- Y₄Al₂O in No. 139: r²SCAN+rVV10 density 4.22 g/cm³, energy above competing phases 78 meV/atom, cohesive energy 5.10 eV/atom, states at Fermi level 0.35 per eV per atom
- tetragonal spinel LiZnNbO₄ in No. 95: HSE06 calculated band gap 4.60 eV
- La₅Sn₂O₁₂ in No. 12: r²SCAN shear modulus 50 GPa, Young's modulus 134 GPa
- Er2Hf2O7 in Fd-3m: r²SCAN electronic permittivity by r2SCAN 4.22